{"formula": "NiO2", "sg": "P63mc", "case": "sheet, 2 layers", "xc": "HSE06+D3", "calculated direct gap Eg,dir [eV]": 3.003}
{"formula": "(110) CoPtNi₂ surface", "sg": "P4mm, no. 99", "case": "7.4 Å slab", "xc": "optB88-vdW", "work function φ [eV]": 5.1}
{"formula": "Fe₅As", "sg": "Cmmm, no. 65", "xc": "HSE12s", "electronic density of states near the Fermi level (within about 0.2 eV) [states/eV per atom]": 0.272, "spin polarization P close to the Fermi level [%]": -30.85, "largest atomic spin magnetic moment [μ_B]": 3.154}
{"formula": "TaCr₂", "sg": "Fd-3m, no. 227", "case": "Zr_Cr defect, on 1 of 16 sublattice sites", "xc": "HSE06 hybrid DFT", "electronic density of states near the Fermi level (within about 0.4 eV) [states/eV per atom]": 0.543}
{"formula": "(110) La₂RhPdGe₄ surface", "sg": "Amm2, no. 38", "case": "4.6 Å slab", "xc": "HISS", "electronic density of states near the Fermi level (within about 0.2 eV) [states/eV per atom]": 0.451}
{"formula": "Cu2MoCl6", "case": "neutral Cu vacancy in a sheet, 36-atom cell", "xc": "WC", "calculated maximum gap around the Fermi energy [eV]": 0.517, "calculated E_gap (HOMO-LUMO) [eV]": 0.000}
{"formula": "NbO", "sg": "Pm-3m, no. 221", "case": "Ga_Nb defect, on 1 of 12 sublattice sites", "xc": "r2SCAN meta-GGA", "electronic density of states near the Fermi level (within about 0.4 eV) [states/eV per atom]": 0.315}
{"formula": "Pd8Te", "case": "(110) film, about 12 Å thick, with Pt for the outermost Pd", "xc": "vdW-DF2", "work function φ [eV]": 5.9}
{"formula": "Fe4CoGa2", "sg": "R-3m", "xc": "r²SCAN+rVV10", "electronic density of states near the Fermi level (within about 0.4 eV) [states/eV per atom]": 0.630, "spin polarization P close to the Fermi level [%]": -42.44, "largest atomic spin magnetic moment [μ_B]": 2.714}
{"formula": "(11-20) MgYPt₂Si₂ surface", "sg": "P-3m1, no. 164", "case": "8.4 Å slab", "xc": "GGA-PBEsol", "work function φ [eV]": 4.3}
{"formula": "SrPdTe", "sg": "P-6m2, no. 187", "xc": "GGA-PBEsol", "wavenumber of the lowest-lying optical phonon at the Brillouin zone centre (negative if imaginary) [cm-1]": 45.30}
{"formula": "(001) InSn₂ surface", "sg": "I4/mmm, no. 139", "case": "14.7 Å slab", "xc": "TM", "remark": "doubtful: the cell isn't fully relaxed", "work function φ [eV]": 4.0}